* Nb₃Al (triniobium aluminide) (Pm-3n), random substitution of niobium by aluminum, defect-to-lattice-site ratio 6.2:100, corresponding to 8% of the niobium positions: r²SCAN on PBEsol geometries g(EF), electronic density of states per atom at the Fermi level 1.0 states/(eV atom)